Calculated properties

1. MnFeCo2Ni8 [Fmm2]: DFT (PBEsol) energy of mixing ΔE_mix (reference states: FeCoNi4 and MnCoNi4, both in space group Pmm2) -0.493 meV atom⁻¹, Poisson's ratio (Hill) 0.283, longitudinal wave velocity of the polycrystalline aggregate 6.230 km/s, aggregate shear-wave velocity V_S 3.426 km/s, Debye temperature derived from elastic moduli 517.9 K